Simulation summary

Crystal; Symmetry; experimental value; Theory; Result
MnIF; P21/c; -; r2SCAN+U+rVV10; "hull distance 53 meV per atom; volumetric mass density 4.66 g/cc; formation energy with SOC -1.834 eV per atom"
Gd2O5Si; C2/c; Gd2O5Si (P21/c): density = 6.7 g/cm³ (GSO scintillator); DFT-r2SCAN; "modulus of elasticity in shear 57.3 GPa; Young's modulus of elasticity 141 GPa; Poisson's ratio 0.23; volumetric mass density 6.32 g/cc; bulk modulus 83.5 GPa; A_U 0.64"
C32H28CaO14PbS4; C2/m; -; r2SCAN+rVV10 shifted to the HSE06 gap; "n_∞ 1.79; electronic part of the relative permittivity (ε_el) 3.19; n at 589 nm 1.83; long-wavelength birefringence 0.124; optical anisotropy Δn (589 nm) 0.130; V_d 24"
In2MgPd8; C2/m; -; DFT-r2SCAN; "unscreened intraband plasma energy 4.56 eV; minimum unscreened plasma energy over polarizations 4.17 eV; quasi-static Q_LSPR (−ε_1/ε_2) at 633 nm 0.42; percentage of solar radiation absorbed by an opaque slab 36 %; T_lum (film thickness 10 nm) 28 %; width of the hyperbolic frequency range 0.00 eV"
Bi4Pd; P4/nbm; -; r2SCAN+rVV10; "width of the hyperbolic frequency range 0.00 eV; interband ε_2 averaged over 800–2500 nm 51"
AlLa4Zn3; R-3m; -; DFT-r2SCAN; "mean net atomic charge of La from Bader analysis 1.10 e; mean net atomic charge of Zn from Bader analysis -1.06 e; mean net atomic charge of Al from Bader analysis -1.23 e"
FeMnSb; F-43m; -; DFT-r2SCAN; V/N 18.1 Å³/atom
Bi4O7; P-1; -; r2SCAN shifted to the HSE06 gap; "n_∞ 2.40; electronic part of the relative permittivity (ε_el) 5.74; n at 589 nm 2.58; long-wavelength birefringence 0.092; optical anisotropy Δn (589 nm) 0.125; absorption threshold for vertical transitions at α = 1 μm⁻¹ 2.41 eV"